Simulation summary

We ran PBEsol+DMFT on a 2D form of MnCoO4 (C2/m, #12) (1 layer) and found that its largest screened d-shell local moment in the paramagnetic phase is 2.913 Bohr magnetons and its largest instantaneous d-shell magnetic moment is 3.133 Bohr magnetons.
When La3V2N6 (I4/mmm, #139) is calculated with PBEsol+DMFT, the largest screened d-shell local moment in the paramagnetic phase is 0.094 Bohr magnetons, the largest instantaneous d-shell magnetic moment is 1.592 Bohr magnetons and the mass enhancement factor is 1.139.
We ran PBEsol+DMFT on CoAu2Ga2 (P3m1, #156) and found that its largest screened d-shell local moment in the paramagnetic phase is 0.539 Bohr magnetons, its largest instantaneous d-shell magnetic moment is 1.480 Bohr magnetons and its mass enhancement factor is 1.642.
When Fe substituting for Ni (next to 12 Ni) in Ni7Zn (Fm-3m) (1 in 28) is calculated with PBEsol+DMFT, the largest screened d-shell local moment in the paramagnetic phase is 2.323 Bohr magnetons and the largest instantaneous d-shell magnetic moment is 2.631 Bohr magnetons.
When the neutral V_W defect (site 1 of 2) in TiW3N4 (Imm2, #44) (32-atom cell) is calculated with PBEsol+DMFT, the largest screened d-shell local moment in the paramagnetic phase is 0.042 Bohr magnetons and the largest instantaneous d-shell magnetic moment is 1.436 Bohr magnetons.
We ran PBEsol+DMFT on the Pt_Sn defect in Ti3Sn (Pm-3m, #221) (25% Pt) and found that its largest screened d-shell local moment in the paramagnetic phase is 0.296 Bohr magnetons and its largest instantaneous d-shell magnetic moment is 1.691 Bohr magnetons.
We ran PBEsol+DMFT on Na2PbMnBr6 (R3, #146) and found that its largest screened d-shell local moment in the paramagnetic phase is 4.875 Bohr magnetons and its largest instantaneous d-shell magnetic moment is 4.888 Bohr magnetons.
When RuIrO4 (Cmmm, #65) is calculated with PBEsol+DMFT, the largest screened d-shell local moment in the paramagnetic phase is 0.361 Bohr magnetons and the largest instantaneous d-shell magnetic moment is 1.500 Bohr magnetons.
We ran PBEsol+DMFT on the BaPdO3(11-20) surface (P63mc, #186) (5.7 Å film) and found that its largest screened d-shell local moment in the paramagnetic phase is 0.000 Bohr magnetons and its largest instantaneous d-shell magnetic moment is 1.109 Bohr magnetons.
When the Bi_Mo defect (site 2 of 2) in HfNb3Mo2N6 (P3m1, #156) (1 in 8) is calculated with PBEsol+DMFT, the largest screened d-shell local moment in the paramagnetic phase is 0.159 Bohr magnetons and the largest instantaneous d-shell magnetic moment is 1.684 Bohr magnetons.
We ran PBEsol+DMFT on MnGeSe4 (P2/m, #10) and found that its largest screened d-shell local moment in the paramagnetic phase is 3.018 Bohr magnetons and its largest instantaneous d-shell magnetic moment is 3.280 Bohr magnetons.
When the neutral V_Ru defect in RuCuCo2Al4 (I4/mmm, #139) (32-atom cell) is calculated with PBEsol+DMFT, the largest screened d-shell local moment in the paramagnetic phase is 0.172 Bohr magnetons and the largest instantaneous d-shell magnetic moment is 1.371 Bohr magnetons.